According to r2SCANh, Sr₆SnO₈ [Fm3̄m, No. 225] has a theoretical minimum direct band gap of 3.84 eV, a density of 4.96 g/cm3 and an energy above the convex hull of competing phases of 31 meV per atom.
At the r²SCAN level, Sr₃B₆O₁₁F₂ [P2₁, No. 4] shows a theoretical minimum direct band gap of 6.08 eV.
At the r2SCAN+U level, Al₂VO₅ [Cmcm, No. 63] shows a theoretical minimum direct band gap of 0.75 eV.
According to HSE06, Ga₂Si₂O₇ [P2₁/c, No. 14] has a theoretical minimum direct band gap of 5.84 eV and a theoretical band gap including spin-orbit coupling of 5.80 eV.
At the HSE06 level, Sb2AsSe2 [C2/m] shows a theoretical minimum direct band gap of 0.64 eV and a theoretical band gap including spin-orbit coupling of 0.43 eV.
According to HSE06, ThRu₂P₂ [Pnma, No. 62] has a theoretical minimum direct band gap of 0.67 eV.
At the HSE06 level, CuPtSbS₃ [P2₁2₁2₁, No. 19] shows a theoretical minimum direct band gap of 1.64 eV, a density of 6.51 g/cm3 and an energy above the convex hull of competing phases of -23 meV per atom.
According to HSE06, CdGaAsS [R3m, No. 160] has a theoretical minimum direct band gap of 1.46 eV and a theoretical band gap including spin-orbit coupling of 1.36 eV.
According to HSE06, Ca₂SnSe₄ [Pnma, No. 62] has a theoretical minimum direct band gap of 2.67 eV and a theoretical band gap including spin-orbit coupling of 2.54 eV.
At the HSE06 level, Li₃Ti₂V₃O₁₀ [P1̄, No. 2] shows a theoretical minimum direct band gap of 2.59 eV, a density of 3.89 g/cm3 and an energy above the convex hull of competing phases of 45 meV per atom.
According to HSE06, LaAgZnAs₂ [P3m1, No. 156] has a theoretical minimum direct band gap of 0.82 eV and a theoretical band gap including spin-orbit coupling of 0.68 eV.
According to r2SCANh, SrIn₂As₂ [P6₃/mmc, No. 194] has a theoretical minimum direct band gap of 0.43 eV, a density of 5.48 g/cm3 and an energy above the convex hull of competing phases of -66 meV per atom.